First-principles data

SrCaSn (F-43m) by r²SCAN => D_calc 3.47 g/cm^3, E_coh per atom 3.11 eV atom⁻¹
SrNi5 (P-3) by r²SCAN => D_calc 5.96 g/cm^3, decomposition energy (negative if stable) 63 meV/atom, E_coh per atom 4.13 eV atom⁻¹, density of states at the Fermi energy 0.90 per eV per atom
CsRbIn2F6 (F-43m) by r²SCAN => D_calc 4.60 g/cm^3, decomposition energy (negative if stable) 51 meV/atom, E_coh per atom 3.86 eV atom⁻¹
anti-Ruddlesden–Popper Ca4As2O (I4/mmm) by r²SCAN => D_calc 3.42 g/cm^3, decomposition energy (negative if stable) -51 meV/atom, E_coh per atom 4.37 eV atom⁻¹
LuAlO3 (R-3c) by PBE => D_calc 8.15 g/cm^3, decomposition energy (negative if stable) 79 meV/atom, E_coh per atom 6.59 eV atom⁻¹ [experiment: LuAlO3 (perovskite, Pnma): density 8.34 g/cm³ (single crystal)]
K4AuTlSn3 (Cc) by r²SCAN => D_calc 4.64 g/cm^3, E_coh per atom 2.45 eV atom⁻¹
La2MnVO6 (P2_1/c) by r2SCAN+U => D_calc 6.36 g/cm^3
lutetium sulfide (Fddd) by PBE => D_calc 6.07 g/cm^3, E_coh per atom 5.54 eV atom⁻¹ [experiment: Lu2S3 (corundum, R-3c): density 6.26 g/cm³]
HoBi2O4Br (P4/mmm) by r2SCAN+rVV10 => D_calc 8.86 g/cm^3, decomposition energy (negative if stable) -77 meV/atom
Sr2ZnUO6 (P2_1/c) by r²SCAN => D_calc 6.89 g/cm^3, decomposition energy (negative if stable) 35 meV/atom, E_coh per atom 5.77 eV atom⁻¹
GeNBr (P2_1) by r2SCAN+rVV10 => D_calc 4.08 g/cm^3
CaCeF6 (Pmma), spin polarisation off by r²SCAN => D_calc 4.86 g/cm^3, E_coh per atom 5.50 eV atom⁻¹ [experiment: CaCeF6 (hexagonal): density 5 g/cm³ (experimental density)]